Computed values

AlAg2Sc2 (Cmmm, no. 65) | r2SCAN meta-GGA | magnetic moment at the Sc site 0.14 μ_B
IrNi4Ca (Cmmm, no. 65) | r2SCAN meta-GGA | magnetic moment at the Ca site -0.04 μ_B | magnetic moment at the Ir site 0.37 μ_B
MnNi3S4 (P-43m, no. 215) | r2SCAN meta-GGA | magnetic moment at the Ni site 0.61 μ_B | magnetic moment at the Mn site -1.50 μ_B | magnetic moment at the S site 0.10 μ_B
NiUP2 (I4/mmm, no. 139) | r2SCAN meta-GGA | magnetic moment at the U site 1.86 μ_B | magnetic moment at the Ni site -0.47 μ_B
SrScOsO6 (P312) | r2SCAN meta-GGA | magnetic moment at the Os site 0.43 μ_B
AlInMnF6 (P312, no. 149) | r2SCAN+U | magnetic moment at the Mn site 4.28 μ_B
Ag6RhF12 (R-3) | r2SCAN meta-GGA | magnetic moment at the Ag site 0.27 μ_B | magnetic moment at the Rh site 0.27 μ_B
Mn2Ni9Te (P4/mmm) | r2SCAN meta-GGA | magnetic moment at the Mn site 3.58 μ_B | magnetic moment at the Te site 0.05 μ_B
NpScLi2Te4 (P2/m, no. 10) | r2SCAN+rVV10 | magnetic moment at the Sc site 0.03 μ_B | magnetic moment at the Np site 3.80 μ_B
GdPb4Sb3O13 (R3m, no. 160) | r2SCAN meta-GGA | magnetic moment at the Gd site 6.84 μ_B
TcBaF6 (R-3, no. 148) | r2SCAN meta-GGA | magnetic moment at the Tc site 1.73 μ_B | magnetic moment at the F site 0.07 μ_B
PuAcLi2F8 (I-4, no. 82) | r2SCAN+U | magnetic moment at the Pu site 4.47 μ_B
Rh2CuAg3O6 (C2/m, no. 12) | r2SCAN+U | magnetic moment at the Cu site 0.81 μ_B | magnetic moment at the Rh site 0.14 μ_B
IrRh4Ni3 (C2/m, no. 12) | r2SCAN meta-GGA | magnetic moment at the Ir site 0.28 μ_B
Pd5FeMn2 (I4/mmm, no. 139) | r2SCAN meta-GGA | magnetic moment at the Mn site 4.12 μ_B | magnetic moment at the Fe site -3.48 μ_B
FeLuBr (P-3m1, no. 164) | r2SCAN+rVV10 | magnetic moment at the Lu site -0.15 μ_B | magnetic moment at the Fe site 1.61 μ_B